Calculated properties

crystal & symmetry & functional & shear modulus G [GPa] & E-modulus [GPa] \\
\hline
monoclinic Cs3Ni2Se4 (cesium nickel selenide) & P2_1/m & r2SCAN & 6 & 17 \\